Relaxed structures from a DFT study of these cases:
- tetrakis(dimethylamido)hafnium adsorbed on a full inhibitor layer of benzenethiol (bound by PhSH → C6H5S* + ½ H2; 2.0 per nm²) on bare W(110)
- the reaction Hf(NMe2)4 → C8H23HfN4* + H* (by C-H scission; Hf(NMe2)4 = tetrakis(dimethylamido)hafnium) at a full inhibitor layer of benzenethiol (bound by PhSH → C6H5S* + ½ H2; 2.0 per nm²) on bare W(110)
- the reaction Hf(NMe2)4 → Hf(NMe2)3* + NMe2* (Hf(NMe2)4 = tetrakis(dimethylamido)hafnium) at a full inhibitor layer of benzenethiol (bound by PhSH → C6H5S* + ½ H2; 2.0 per nm²) on bare W(110)
- the reaction [C6H5S]* + Hf(NMe2)4 → NMe2* + [C6H5S]Hf(NMe2)3* (Hf(NMe2)4 = tetrakis(dimethylamido)hafnium) at a full inhibitor layer of benzenethiol (bound by PhSH → C6H5S* + ½ H2; 2.0 per nm²) on bare W(110)
- tetrakis(dimethylamido)hafnium adsorbed on a full inhibitor layer of benzenethiol (bound by PhSH → C6H5S* + ½ H2; 2.0 per nm²), less one molecule per cell, on bare W(110)
- the reaction Hf(NMe2)4 → C8H23HfN4* + H* (by C-H scission; Hf(NMe2)4 = tetrakis(dimethylamido)hafnium) at a full inhibitor layer of benzenethiol (bound by PhSH → C6H5S* + ½ H2; 2.0 per nm²), less one molecule per cell, on bare W(110)

They can include metastable forms and reference structures, such as a clean host or a free molecule. Learned potentials proposed many of the starting structures, and made any amorphous part.

A slab (C26H39HfN4S3W84), relaxed in r2SCAN+rVV10 with the first 42 atoms held:
157
Lattice="12.9382 0 0 -5.9863 11.47 0 0 0 30" pbc="T T F"
W 3.862 0.273 6
W 11.586 0.819 6
W 6.373 1.365 6
W 1.159 1.912 6
W 8.883 2.458 6
W 3.669 3.004 6
W -1.545 3.55 6
W 6.179 4.096 6
W 0.965 4.643 6
W 8.69 5.189 6
W 3.476 5.735 6
W -1.738 6.281 6
W 5.986 6.827 6
W 0.772 7.374 6
W 8.497 7.92 6
W 3.283 8.466 6
W -1.931 9.012 6
W 5.793 9.558 6
W 0.579 10.104 6
W -4.635 10.651 6
W 3.09 11.197 6
W 0 0 8.235
W 7.724 0.546 8.235
W 2.51 1.092 8.235
W 10.235 1.639 8.235
W 5.021 2.185 8.235
W -0.193 2.731 8.235
W 7.531 3.277 8.235
W 2.317 3.823 8.235
W 10.042 4.37 8.235
W 4.828 4.916 8.235
W -0.386 5.462 8.235
W 7.338 6.008 8.235
W 2.124 6.554 8.235
W -3.09 7.101 8.235
W 4.635 7.647 8.235
W -0.579 8.193 8.235
W 7.145 8.739 8.235
W 1.931 9.285 8.235
W -3.283 9.832 8.235
W 4.441 10.378 8.235
W -0.772 10.924 8.235
W 5.771 9.557 10.419
W -4.663 10.674 10.444
W 3.863 0.273 10.471
W 11.586 0.813 10.472
W 6.356 1.342 10.48
W 1.176 1.942 10.461
W 8.881 2.445 10.474
W 3.695 3.017 10.48
W -1.537 3.571 10.506
W 6.223 4.087 10.462
W 0.956 4.646 10.479
W 8.707 5.214 10.475
W 3.47 5.724 10.472
W -1.719 6.281 10.509
W 5.987 6.82 10.474
W 0.754 7.335 10.475
W 8.501 7.937 10.465
W 3.272 8.458 10.474
W -1.925 9.019 10.478
W 0.582 10.101 10.472
W 3.081 11.199 10.456
W 2.47 1.16 12.635
W 5.04 2.199 12.625
W 7.592 3.281 12.587
W 4.685 7.606 12.625
W 7.072 8.728 12.614
W 1.933 9.27 12.593
W -3.409 9.973 12.624
W 6.909 11.452 12.575
W 7.678 0.528 12.745
W 10.233 1.593 12.678
W -0.15 2.765 12.705
W 2.317 3.874 12.684
W 10.107 4.384 12.656
W 4.964 4.926 12.7
W 7.448 5.991 12.662
W 2.118 6.565 12.706
W -3.048 7.174 12.691
W -0.62 8.256 12.656
W 4.44 10.309 12.682
W -0.798 10.94 12.803
W -0.445 5.56 13.056
C -3.43 8.649 14.511
S 11.157 2.921 14.583
C 4.406 6.242 14.642
S 7.989 7.55 14.616
C -2.028 8.218 14.573
C -0.952 9.274 14.649
C 2.721 10.469 14.602
C 10.909 0.115 14.686
S 1.714 2.483 14.688
C 4.262 3.766 14.686
C 10.228 1.395 14.834
C 8.784 1.46 14.806
C 2.814 3.893 14.786
C 2.186 5.185 14.782
C 2.95 6.414 14.824
C -3.747 10.009 14.832
C 4.169 10.362 14.844
C -2.705 10.979 14.795
C 7.998 0.258 14.899
C 5.044 4.958 14.906
H 5.019 7.104 14.95
H 2.162 9.563 14.899
C -1.293 10.678 14.909
H 11.968 0.092 14.976
H 4.703 2.803 14.995
H 2.992 0.492 15.14
H 8.336 2.4 15.133
H 1.198 5.16 15.191
H 10.007 5.302 15.163
N -0.833 5.725 15.159
H -1.831 7.418 15.245
H -0.087 8.94 15.215
H -4.735 10.299 15.163
H 6.025 4.893 15.358
H 4.569 9.548 15.435
H 7.125 0.247 15.538
H 2.65 7.166 15.549
H 0.787 7.003 15.671
H -0.737 11.212 15.675
C -2.108 5.477 15.857
C -0.022 6.461 16.147
H -2.058 4.614 16.527
H -2.39 6.329 16.491
H -0.638 7.201 16.673
Hf -0.231 2.373 16.816
H 0.387 5.807 16.93
H 2.351 4.664 16.992
H 6.739 9.883 17.012
N 0.307 0.451 17.206
H 5.368 10.979 17.204
H 9.932 0.978 17.305
H -3.943 10.721 17.288
H 2.338 0.987 17.47
C 6.393 10.798 17.517
C 1.647 0.179 17.717
H 8.961 2.387 17.716
C 9.859 1.815 17.997
N 11.043 2.653 17.963
N 1.071 3.344 18.028
C 2.224 4.218 17.972
H 3.146 3.667 18.215
H 9.978 4.343 18.647
H 6.389 10.593 18.598
H 2.131 5.029 18.709
H 1.634 0.056 18.809
C 10.876 3.758 18.893
H -1.206 4.433 18.862
H 9.69 1.414 19.007
C 0.943 2.849 19.402
H 0.134 2.122 19.501
H 1.875 2.367 19.724
H 10.755 3.395 19.924
H 0.738 3.675 20.095

A slab (C20H34HfN4S2W84), relaxed in r2SCAN+rVV10 with the first 42 atoms held:
145
Lattice="12.9382 0 0 -5.9863 11.47 0 0 0 27.5" pbc="T T F"
W 3.862 0.273 6
W 11.586 0.819 6
W 6.373 1.365 6
W 1.159 1.912 6
W 8.883 2.458 6
W 3.669 3.004 6
W -1.545 3.55 6
W 6.179 4.096 6
W 0.965 4.643 6
W 8.69 5.189 6
W 3.476 5.735 6
W -1.738 6.281 6
W 5.986 6.827 6
W 0.772 7.374 6
W 8.497 7.92 6
W 3.283 8.466 6
W -1.931 9.012 6
W 5.793 9.558 6
W 0.579 10.104 6
W -4.635 10.651 6
W 3.09 11.197 6
W 0 0 8.235
W 7.724 0.546 8.235
W 2.51 1.092 8.235
W 10.235 1.639 8.235
W 5.021 2.185 8.235
W -0.193 2.731 8.235
W 7.531 3.277 8.235
W 2.317 3.823 8.235
W 10.042 4.37 8.235
W 4.828 4.916 8.235
W -0.386 5.462 8.235
W 7.338 6.008 8.235
W 2.124 6.554 8.235
W -3.09 7.101 8.235
W 4.635 7.647 8.235
W -0.579 8.193 8.235
W 7.145 8.739 8.235
W 1.931 9.285 8.235
W -3.283 9.832 8.235
W 4.441 10.378 8.235
W -0.772 10.924 8.235
W 0.772 7.379 10.445
W 3.865 0.25 10.461
W 11.583 0.814 10.497
W 6.375 1.36 10.482
W 1.163 1.926 10.486
W 8.874 2.438 10.487
W 3.679 3.003 10.467
W -1.547 3.528 10.466
W 6.189 4.093 10.452
W 0.949 4.647 10.489
W 8.694 5.191 10.477
W 3.467 5.731 10.452
W -1.72 6.28 10.473
W 5.969 6.815 10.457
W 8.491 7.93 10.47
W 3.276 8.467 10.5
W -1.93 9.006 10.459
W 5.787 9.549 10.466
W 0.59 10.108 10.506
W -4.647 10.658 10.452
W 3.102 11.203 10.491
W 2.481 1.064 12.642
W 4.993 2.168 12.585
W 7.518 3.266 12.612
W 10.03 4.353 12.629
W -0.404 5.45 12.588
W 7.318 5.987 12.649
W 4.658 7.633 12.608
W 7.133 8.711 12.607
W 1.922 9.322 12.634
W -0.796 10.959 12.632
W 6.945 11.418 12.576
W 10.265 1.608 12.714
W 2.291 3.848 12.665
W 4.868 4.902 12.7
W 2.109 6.575 12.72
W -3.081 7.104 12.688
W -0.568 8.191 12.719
W -3.31 9.85 12.717
W 7.712 0.548 12.837
W -0.271 2.71 12.817
W 4.453 10.322 12.795
S 1.629 2.376 14.516
S 8.944 5.683 14.511
H 6.735 2.92 14.615
C 3.921 6.341 14.578
C -1.66 9.679 14.58
C -3.804 8.484 14.737
C 2.536 3.897 14.823
C 3.984 3.884 14.764
C 1.8 5.13 14.805
C -3.077 7.232 14.849
C -1.634 7.228 14.838
H 4.458 7.266 14.842
H -1.148 10.616 14.84
H 12.737 0.29 14.944
N 11.441 2 14.867
C 4.699 5.127 14.876
C 2.476 6.393 14.878
C -0.888 8.458 14.885
C -3.099 9.739 14.875
N 7.567 0.989 15.044
H 8.082 8.437 15.031
H 2.585 8.883 15.015
H 4.467 2.959 15.091
H 0.762 5.08 15.124
H 8.449 2.931 15.18
H -1.151 6.306 15.157
N 4.385 10.021 15.157
Hf 9.683 0.562 15.283
C 7.483 2.424 15.305
H 6.472 9.866 15.333
H 10.634 3.901 15.365
H 5.623 5.19 15.437
H -0.007 8.517 15.515
H -3.508 10.54 15.478
C 12.25 1.016 15.608
H 2.082 7.13 15.565
C -1.575 3.193 15.749
H 5.629 8.373 15.681
H 0.596 10.726 15.717
H 5.596 0.725 15.763
H -0.601 3.692 15.789
C 3.17 9.448 15.754
C 5.58 9.459 15.802
C 6.605 0.324 15.924
H 0.084 1.508 16.199
H 2.49 10.222 16.163
H 7.104 2.641 16.308
H 11.671 0.449 16.365
H 3.405 8.803 16.607
H 11.091 2.897 16.763
H 5.61 9.675 16.879
H 6.879 0.482 16.977
N 9.513 1.141 17.324
H 8.936 3.176 17.378
H 4.2 10.671 17.842
C 9.095 2.328 18.042
C 9.887 0.142 18.307
H 8.163 2.163 18.609
H 9.855 2.633 18.781
H 10.729 0.476 18.938
H 3.068 11.375 18.99

A slab (C20H34HfN4S2W84), relaxed in r2SCAN+rVV10 with the first 42 atoms held:
145
Lattice="12.9382 0 0 -5.9863 11.47 0 0 0 27.5" pbc="T T F"
W 3.862 0.273 6
W 11.586 0.819 6
W 6.373 1.365 6
W 1.159 1.912 6
W 8.883 2.458 6
W 3.669 3.004 6
W -1.545 3.55 6
W 6.179 4.096 6
W 0.965 4.643 6
W 8.69 5.189 6
W 3.476 5.735 6
W -1.738 6.281 6
W 5.986 6.827 6
W 0.772 7.374 6
W 8.497 7.92 6
W 3.283 8.466 6
W -1.931 9.012 6
W 5.793 9.558 6
W 0.579 10.104 6
W -4.635 10.651 6
W 3.09 11.197 6
W 0 0 8.235
W 7.724 0.546 8.235
W 2.51 1.092 8.235
W 10.235 1.639 8.235
W 5.021 2.185 8.235
W -0.193 2.731 8.235
W 7.531 3.277 8.235
W 2.317 3.823 8.235
W 10.042 4.37 8.235
W 4.828 4.916 8.235
W -0.386 5.462 8.235
W 7.338 6.008 8.235
W 2.124 6.554 8.235
W -3.09 7.101 8.235
W 4.635 7.647 8.235
W -0.579 8.193 8.235
W 7.145 8.739 8.235
W 1.931 9.285 8.235
W -3.283 9.832 8.235
W 4.441 10.378 8.235
W -0.772 10.924 8.235
W -1.552 3.537 10.445
W 0.776 7.38 10.444
W -4.644 10.651 10.449
W 3.863 0.249 10.463
W 11.573 0.8 10.485
W 6.37 1.359 10.483
W 1.158 1.918 10.477
W 8.871 2.436 10.488
W 3.676 3.002 10.466
W 6.187 4.091 10.455
W 0.955 4.657 10.481
W 8.694 5.192 10.478
W 3.469 5.729 10.452
W -1.719 6.279 10.479
W 5.966 6.817 10.464
W 8.493 7.926 10.47
W 3.283 8.476 10.508
W -1.928 9.004 10.459
W 5.79 9.551 10.476
W 0.59 10.113 10.513
W 3.092 11.195 10.482
W 2.477 1.052 12.64
W 10.241 1.605 12.642
W 4.984 2.173 12.599
W 7.503 3.262 12.601
W -0.385 5.453 12.59
W 7.323 5.981 12.65
W 4.664 7.633 12.608
W 7.138 8.719 12.61
W 1.932 9.319 12.634
W -0.787 10.961 12.634
W 6.914 11.431 12.598
W -0.25 2.7 12.673
W 2.304 3.824 12.68
W 10.056 4.307 12.656
W 4.851 4.903 12.716
W 2.118 6.568 12.723
W -3.074 7.09 12.682
W -0.563 8.19 12.721
W -3.31 9.846 12.71
W 7.705 0.575 12.868
W 4.454 10.367 12.861
S 1.459 2.339 14.485
S 8.951 5.674 14.5
C 3.877 6.291 14.615
C -1.661 9.676 14.588
C 3.86 3.824 14.729
C -3.808 8.481 14.73
H 6.92 3.108 14.836
C 2.412 3.856 14.835
C 1.717 5.117 14.781
C -3.081 7.228 14.841
C -1.639 7.224 14.836
H 2.89 8.654 14.845
C 4.619 5.048 14.875
C 2.427 6.365 14.883
H 4.438 7.188 14.916
C -0.89 8.453 14.886
C -3.1 9.732 14.872
H -1.147 10.607 14.857
H 4.334 2.881 15.026
H 8.078 8.442 15.026
N 7.618 1.093 15.089
H 0.67 5.092 15.083
N 4.422 10.103 15.113
H 8.664 2.941 15.171
H -1.162 6.3 15.158
C 7.68 2.519 15.415
H 5.553 0.927 15.503
H 5.517 5.066 15.481
H -0.012 8.51 15.52
H 5.827 8.541 15.452
H 6.479 10.175 15.523
H -3.521 10.539 15.457
Hf 9.671 0.593 15.628
H 2.031 7.109 15.563
C 3.214 9.41 15.573
H 2.357 10.099 15.644
H 10.43 3.905 15.844
C 5.611 9.565 15.782
H 0.504 10.917 15.765
C 6.512 0.531 15.865
H -0.769 3.705 16.015
N 11.051 1.943 16.25
H 0.141 1.333 16.45
C -1.742 3.367 16.398
H 7.461 2.703 16.476
H 3.357 8.953 16.556
H 6.624 0.78 16.925
H 5.476 9.562 16.873
C 12.113 1.249 16.961
H 11.884 0.186 17.081
H -1.797 3.665 17.459
H 1.742 10.029 17.541
N 9.072 0.218 17.629
H -0.705 1.653 17.977
H 10.035 1.966 18.344
C 2.244 10.678 18.255
C 9.457 1.123 18.709
H 2.825 10.038 18.938
H 1.456 11.145 18.865
H 8.566 1.521 19.218
H 10.048 0.605 19.482

A slab (C20H34HfN4S2W84), relaxed in r2SCAN+rVV10 with the first 42 atoms held:
145
Lattice="12.9382 0 0 -5.9863 11.47 0 0 0 27.5" pbc="T T F"
W 3.862 0.273 6
W 11.586 0.819 6
W 6.373 1.365 6
W 1.159 1.912 6
W 8.883 2.458 6
W 3.669 3.004 6
W -1.545 3.55 6
W 6.179 4.096 6
W 0.965 4.643 6
W 8.69 5.189 6
W 3.476 5.735 6
W -1.738 6.281 6
W 5.986 6.827 6
W 0.772 7.374 6
W 8.497 7.92 6
W 3.283 8.466 6
W -1.931 9.012 6
W 5.793 9.558 6
W 0.579 10.104 6
W -4.635 10.651 6
W 3.09 11.197 6
W 0 0 8.235
W 7.724 0.546 8.235
W 2.51 1.092 8.235
W 10.235 1.639 8.235
W 5.021 2.185 8.235
W -0.193 2.731 8.235
W 7.531 3.277 8.235
W 2.317 3.823 8.235
W 10.042 4.37 8.235
W 4.828 4.916 8.235
W -0.386 5.462 8.235
W 7.338 6.008 8.235
W 2.124 6.554 8.235
W -3.09 7.101 8.235
W 4.635 7.647 8.235
W -0.579 8.193 8.235
W 7.145 8.739 8.235
W 1.931 9.285 8.235
W -3.283 9.832 8.235
W 4.441 10.378 8.235
W -0.772 10.924 8.235
W 0.771 7.379 10.442
W 3.862 0.243 10.457
W 11.585 0.812 10.495
W 6.379 1.377 10.49
W 1.165 1.924 10.488
W 8.879 2.442 10.487
W 3.678 3.001 10.466
W -1.544 3.529 10.46
W 6.183 4.107 10.451
W 0.953 4.648 10.492
W 8.689 5.187 10.48
W 3.47 5.729 10.45
W -1.718 6.281 10.472
W 5.968 6.815 10.46
W 8.491 7.928 10.471
W 3.278 8.468 10.499
W -1.933 9.004 10.46
W 5.788 9.549 10.467
W 0.588 10.112 10.502
W -4.648 10.657 10.454
W 3.103 11.206 10.487
W 4.992 2.138 12.567
W 10.038 4.355 12.62
W -0.394 5.448 12.591
W 7.322 5.984 12.646
W 4.647 7.64 12.609
W 7.134 8.716 12.609
W 1.92 9.32 12.62
W -0.8 10.952 12.63
W 6.95 11.414 12.581
W 2.482 1.074 12.651
W 10.276 1.596 12.693
W 7.574 3.222 12.729
W 2.304 3.844 12.676
W 4.829 4.909 12.715
W 2.117 6.58 12.716
W -3.077 7.099 12.688
W -0.568 8.189 12.715
W -3.309 9.855 12.72
W 7.714 0.542 12.842
W -0.274 2.705 12.808
W 4.457 10.322 12.79
H 5.889 3.543 13.528
S 1.57 2.4 14.518
S 8.935 5.686 14.511
C 3.779 6.429 14.626
C -1.662 9.69 14.586
C -3.809 8.494 14.738
C 7.57 2.391 14.825
C 2.417 3.954 14.849
C 1.664 5.181 14.757
C -3.087 7.24 14.846
C -1.643 7.236 14.833
N 11.392 2.002 14.886
C 3.849 3.982 14.864
C 4.565 5.219 14.905
C 2.336 6.446 14.89
H 4.296 7.358 14.896
C -0.893 8.464 14.88
C -3.101 9.746 14.88
H -1.143 10.62 14.857
H 12.705 0.309 14.981
N 7.578 0.914 14.963
H 8.076 8.452 15.032
H 2.542 8.923 15.014
H 0.616 5.121 15.05
H 8.507 2.819 15.23
H 4.352 3.065 15.166
H -1.165 6.314 15.158
N 4.37 10.018 15.174
Hf 9.669 0.556 15.29
H 10.589 3.915 15.333
H 6.756 2.795 15.44
H 6.454 9.882 15.387
H 5.492 5.298 15.46
H 1.879 7.203 15.511
H -0.017 8.524 15.519
H -3.514 10.552 15.473
H 5.586 0.842 15.636
C 12.212 1.036 15.639
H 5.631 8.361 15.636
C -1.653 3.198 15.76
C 5.558 9.439 15.813
C 3.141 9.462 15.763
C 6.576 0.455 15.916
H -0.674 3.68 15.854
H 0.539 10.836 15.919
H 0.04 1.543 16.226
H 2.477 10.244 16.186
H 11.641 0.467 16.402
H 3.36 8.797 16.604
H 10.946 2.913 16.759
H 6.819 0.8 16.926
H 5.561 9.598 16.9
N 9.414 1.091 17.32
H 8.395 2.94 17.266
H 4.413 10.783 17.909
C 8.793 2.22 17.981
C 9.949 0.211 18.339
H 7.966 1.907 18.638
H 9.513 2.752 18.625
H 10.724 0.705 18.95
H 3.179 11.34 19.035
